Simulation summary

HSE06 gives SrCa2WO6 (R3) a total magnetic moment per atom of 0.00 Bohr magnetons per atom. r²SCAN gives Ho4Ag2O7 (C2/m) (remark: 4f moments left out) a total magnetic moment per atom of 0.00 Bohr magnetons per atom. r²SCAN gives Sc3Ga5O12 (Ia-3d) a total magnetic moment per atom of 0.00 Bohr magnetons per atom. r2SCAN+rVV10 predicts that W2SeS3 (Cmce) has a total magnetic moment per atom of 0.00 Bohr magnetons per atom.